{"compound": "vacant Ge site near the interface between a SiO₂ layer and the underlying Si₀.₇₅Ge₀.₂₅(110) held at the in-plane lattice constant of Si", "system": "d_int = 2.9 Å in Si₀.₇₅Ge₀.₂₅ (interface #1), 1NN shell: 1 Ge, 3 Si", "method": "r2SCAN meta-GGA", "remark": "one site in one model; one charge is only metastable; the same calculation in HSE06 missed its lab check", "(-1/-2) charge transition level above the VBM of Si₀.₇₅Ge₀.₂₅ [eV]": 0.56}